DFT results

| Crystal | Symmetry | Case | Functional | Remark | Result |
|---|---|---|---|---|---|
| conversion of one adsorbed H2O2 to 2 adsorbed OH species on the molybdenum (110) surface precovered by CO at an areal density of 12.5 per nm² | - | 1.12 nm² cell | r2SCAN+rVV10//rev-vdW-DF2 | the same calculation in rev-vdW-DF2 missed its lab check on clean surfaces' barriers; no saddle was found on the path | top of the proposed energy profile, referenced to the adsorbed reactant 0.00 eV; maximum energy along the proposed path relative to the separately adsorbed products 5.40 eV |
| amorphous HfO2 on amorphous InGaZnO4 | - | O atom (bonded to 2 Zn at 1.87 to 1.92 Å and 1 In at 2.03 Å; 2.5 Å from the defect's centre; 0.4 Å into the amorphous InGaZnO4 from the interface) at an O vacancy (charge +2; 2.4 Å into the amorphous InGaZnO4 from the interface) in a stack | HSE06 ΔSCF | atoms' shifts narrowly missed their lab check; one small model of the interface; includes a wider rearrangement of the stack; atoms move off their sites | E_B − ⟨E_B⟩ for O 1s (average taken inside the amorphous InGaZnO4 without the defect) -0.18 eV |
| tetragonal Al3Ta | I4/mmm | D022 structure, in biaxial tension in (100), equal strains in the plane, free along its normal | r²SCAN | past the first instability in r2SCAN | in-plane normal stress along [010] at maximum stress (tension positive) 14.2 GPa; normal stress along the in-plane direction transverse to [010] at the highest stress (tensile positive, compressive negative) 19.1 GPa; d_min(Ta–Al) at peak stress (neighbor pairs of the unstrained lattice) 2.75 Å; longest Ta-Al distance at maximum stress among pairs that are neighbours in the undeformed lattice 3.18 Å; minimum Al–Al distance at maximum stress among atoms that are neighbors in the unstrained crystal 2.76 Å; longest Al–Al bond length at peak stress (bonds as defined in the unstrained crystal) 3.12 Å |
| the third transition state in the aqueous cleavage of the B-N bond of B(NH2)2-NHB(NH2)2 (a cluster model of boron nitride) by OH⁻ | - | 3 further explicit waters, etchant at 1 mol/L, associative path; at this point: B-N breaks | ωB97M-V/SMD//B3LYP-D4 | - | WBI(B–N_leaving) 0.28; intrinsic atomic orbital partial charge on the central boron atom 0.79 e; IAO-derived partial atomic charge on the N being displaced -0.78 e |
| a-InGaZnO4 (6.9 OH/nm²) | - | band of the antisymmetric C-H stretch of CH3 bonded to C (6 modes per cell) at the reacting site after the step O-H* + Si(OEt)4 → O-Si(OEt)3* + EtOH, 1.2 nm² cell | r2SCAN+rVV10 | one small patch, and a learned potential made the glass; the product may have lower forms | ⟨d⟩ of the stretching bonds 1.094 Å; longitudinal Cartesian force constant between the bonded atoms 29.7 eV/Å² |
| tetragonal (P42/nmc) Hf0.5Zr0.5O2 with Sr on 3.12% of the cation sites and compensating vacancies on 1.56% of the O sites | - | clamped to the polar phase's (111) plane at -1% biaxial strain, in its own lowest orientation, one quasi-random Zr16Hf15SrO63 cell | HSE06 on r2SCAN+rVV10 geometries | not checked against measurements; the tetragonal cell is distorted, and is tetragonal only on average | highest occupied level relative to that of the polar Pca2_1 film, aligned at the anions 0.00 eV; conduction-band-minimum shift from the polar Pca21 film's value, anion-aligned 0.35 eV |
| gas-phase oxidative addition of PH3 to Ni(CO)3 to form NiH(PH2)(CO)3 | - | - | ωB97X-D3(BJ) | - | q(Ni) (Hirshfeld, reactant 1) -0.04 e; bond distance d(P–H) (reactant 2, reacting bond) 1.42 Å; P–H Mayer bond order in the second reactant (reacting bond) 0.98; Hirshfeld partial charge on the P atom of the second reactant 0.02 e |
| amorphous oxide of In and Ga in the atomic ratio 1:5 | - | Ga atom (bonded to 4 O; 2.64 Å from the defect) at an O vacancy holding one H (charge -1; as H on metal; the missing O was bonded to 3 Ga; nearest metals Ga at 1.8 Å, Ga at 1.8 Å, Ga at 2.0 Å, Ga at 3.3 Å and Ga at 3.6 Å) | r²SCAN | not checked against measurements; a learned potential made the glass; metals trap two of the electrons, and in HSE06 such forms are almost never as stable as charge +1; without the cell's charged background, about 0.2 eV higher per unit of positive charge; with the core hole its sign may differ | initial-state contribution to the Ga 1s binding energy shift from the average over Ga atoms in the defect-free film -0.35 eV; change in the atom's initial-state Ga 1s binding energy on introducing the defect 0.12 eV |
| bulk InSb (F-43m) in which 6.25% of the antimony sites are occupied by sulfur (impurity density 9.0×10²⁰ cm⁻³) | - | periodic array of neutral dopants, at the undoped r2SCAN+rVV10 lattice | r²SCAN | the same calculation in HSE06 missed its lab check | optical effective mass change with SOC relative to the value without SOC (undoped host, rigid bands, equal electron count) 1 % |
| Al2O3/In0.5Ga0.5As(110) interface with a nearby arsenic vacancy | - | 5.0 Å into the In0.5Ga0.5As from interface 1, the upper (110) face of In0.5Ga0.5As against Al2O3, at a site bonded to 2 Ga + 2 In | r²SCAN | one site in one model; one charge is only metastable; includes a wider rearrangement of the stack; not converged with the cell's size; the same calculation in HSE06 missed its lab check | -1/-2 CTL relative to the In0.5Ga0.5As VBM 0.80 eV; -1/-3 CTL relative to the In0.5Ga0.5As VBM 0.73 eV; -2/-3 CTL relative to the In0.5Ga0.5As VBM 0.67 eV |
| cubic Y2O3 | Ia-3 | Zr on Y's site next to interstitial O, in its lowest form at each charge | HSE | not checked against measurements | relaxation volume in charge state +1 with the Fermi level at the valence band maximum 0.6 Å³; relaxation volume for q = +1, E_F at the CBM 5.2 Å³; lower bound over defect orientations of the formation energy change per unit tensile biaxial strain in the (001) plane, charge +1, Fermi level at VBM -47 meV/%; biaxial strain coefficient of the defect formation energy ((001) plane, tensile positive), highest value over all orientations, charge state +1, Fermi energy at the valence-band edge 29 meV/%; lowest slope of formation energy vs. tensile strain among defect orientations, uniaxial stress along [110], charge +1, Fermi level at the valence band maximum -63 meV/%; formation energy change per unit tensile strain under [110] uniaxial stress, highest value over orientations, q = +1, E_F at the valence band maximum 42 meV/% |
| elementary step RhH(PF3)4* → RhH(PF3)3* + PF3* on Rh(111) at an H precoverage of 7.6 nm⁻² | - | 1.57 nm² cell | harmonic transition-state theory on RPBE//rev-vdW-DF2 | may be too fast, as any rise to the separated fragments isn't counted; the reactant is unbound in this method, so this means little | log10(k_1/s⁻¹), forward step, T = 200 °C 12.4; log10(k_1/s⁻¹), forward step, T = 300 °C 12.4; log10(k_1/s⁻¹), forward step, T = 400 °C 12.4 |
| amorphous oxide of Ga and Zn in the atomic ratio 5:1 | - | O atom (bonded to 3 Ga; 2.66 Å from the defect) at an O vacancy holding one H (charge +1; as H on metal; the missing O was bonded to 2 Ga and 1 Zn; nearest metals Ga at 1.8 Å, Ga at 2.2 Å, Zn at 2.4 Å, Ga at 2.9 Å and Ga at 3.1 Å) | r²SCAN | such values missed their lab check; a learned potential made the glass | oxygen-17 quadrupolar coupling C_Q 5.48 MHz; EFG asymmetry parameter η 0.33 |
| reactant complex of the gas-phase protolysis MoCp2Cl2 + HCOOH → Mo(HCOO)CpCl2 + CpH | - | singlet | ωB97X-D3(BJ) | - | d(H–C) for the bond formed by the reaction 3.40 Å; Mayer bond order (MBO) of the H–C bond created during the reaction 0.00 |
| tetragonal InAu2Lu2 | P4/mbm | - | TASK | not checked against measurements; the lattice has imaginary phonons at 295 K in one or more functionals | spin-summed Fermi surface area 20.1 Å⁻²; v_F (Fermi-surface average) 6.86 ×10⁵ m/s; DOS at E_F 0.478 states/(eV atom) |
| cubic AlSc | Pm-3m | oxygen in an interstitial position complexed with a vacancy on the scandium sublattice (O_i–V_Sc) | RPBE + defect scattering theory | not checked against measurements; may not be converged with the cell's size | residual resistivity increase per at.% of defects, dilute limit 21.6 μΩ cm per at.% |
| cubic BN | F-43m | B-site Si at a perfect (undissociated) screw dislocation, Burgers vector 1/2⟨110⟩, line along ⟨110⟩, lowest core structure found, one defect per 10.2 Å of line | r²SCAN | - | nearest-neighbor distance of Si at the dislocation core, charge state +1 1.64 Å; Löwdin atomic charge of Si at the dislocation core (defect charge state +1) 1.63 e; lowest-energy site to core center distance (q = +1) 1.9 Å; excess Voronoi volume of its most stable site in the clean dislocation core, for charge state +1 1.1 % |
| clean Al(111) | - | band of the Al-Cl stretch of Cl bonded to Al and Mo (mixed with the antisymmetric Mo-Cl stretch of Cl bonded to Al and Mo; Al-Mo stretch of Mo bonded to four Al and four Cl; 3 modes per cell) at the reacting site before the step MoCl4* → MoCl3* + Cl* (earlier: MoCl5 dissociates at its bond to Cl), 1.1 nm² cell | rev-vdW-DF2 | not checked against measurements | IR band intensity per simulation cell (electric field along the surface normal) 11 km/mol |
| amorphous InGaZnO_x (In/Ga/Zn molar ratio 1/3/6) | - | Zn atom (bonded to 3 O; to 4 O without the defect; 2.71 Å from the defect) at an O vacancy holding one H (charge +1; as H on metal; the missing O was bonded to 4 Zn; nearest metals Zn at 1.8 Å, Zn at 2.1 Å, Zn at 2.7 Å, Zn at 2.8 Å and Ga at 3.5 Å) | r²SCAN | such values missed their lab check; a learned potential made the glass | C_Q (e²qQ/h) of ⁶⁷Zn 50.4 MHz; EFG asymmetry parameter η 0.72 |
| wurtzite ZnO | P63mc | S on O's site, net spin 0 μB at charge +2 and 1 μB at charge +1 | HISS | one charge is never the lowest (negative U); one vibration describes it poorly; from an extrapolated curve; such values missed their lab check | Huang–Rhys S of the final charge state +2 after a vertical transition at the geometry of charge state +1 39; Huang–Rhys S of the final charge state +1 after a vertical transition at the geometry of charge state +2 96 |
| *CH3CH2I → *C2H5 + *I on Ir(111) predosed with chlorine to 7.8 atoms nm⁻² | - | 1.03 nm² cell | optB88-vdW//rev-vdW-DF2 | not checked against measurements; the layer rearranges into a higher form than its reference, and a lower one may exist; the search may have missed a lower arrangement of the layer | reaction energy with each species adsorbed separately -0.18 eV |
| (001)-oriented monoclinic HfO2 after surface hydroxylation (7.6 × 10¹⁴ OH/cm² in bridging sites) | - | surface Hf atom (bonded to 6 O, and to F of the adsorbate; 1.2 Å below the adsorbate-free surface's top heavy atom) beside intact adsorbed SiF4, coverage 0.95 per nm² | HSE06 ΔSCF on r2SCAN+rVV10 geometries | its lab check passed, but had no case like this; its calibration, in a metal, may not carry over; less sure for a transition metal in a compound | Hf 4f7/2 core-level binding energy (CLBE, from the surface's pre-adsorption vacuum level, aligned to one measured peak) 21.78 eV |
| α-Al2O3 | R-3c | hafnium substituting for aluminum complexed with zinc substituting for aluminum (Hf_Al–Zn_Al), charge +1, spin 1/2, about C1 symmetry, nucleus: Al with 6 O at 1.83 to 1.99 Å, 1.95 Å from the atom with the most spin | PBEsol on HSE06 geometries | HSE06, which gave the structure, may spread the hole too far; the isotropic part lacks core polarization | isotropic component of the aluminum-27 hyperfine interaction -7.75 MHz; ²⁷Al anisotropic hyperfine constant b (A∥ = a + 2b) 0.48 MHz |
| borophosphosilicate glass with a 3:2:14 molar ratio of boron to phosphorus to silicon (model composition Si28B6P4O75) | - | reaction Si-O + HBr → Si-Br + H-O of one molecule with one Si-O bond, at one 1.6 Å bond picked for a low product, with the attacked Si bonded to 4 O, and the leaving O to 1 B and 1 Si at an angle of 140° to the bond, in the product | r2SCAN+rVV10 | the glass is a bond-switching model | distance between the attacked Si and the leaving O 4.91 Å; Si···Br separation of the attacked centre and the guest molecule's Br 2.18 Å; Br(molecule)–H(transferred) distance 3.75 Å; leaving O–transferred H separation 0.99 Å |